First-principles data

At the rev-vdW-DF2 level, the reaction Si(CH3)2(N(C(CH3)(NCH3))(CH3))* → Me-amd* + Si(CH3)2* on Ru(0001) (Me-amd: N,N'-dimethylacetamidinate) (remark: not checked against measurements) shows a reaction energy for separately adsorbed reactants and products of -0.16 eV.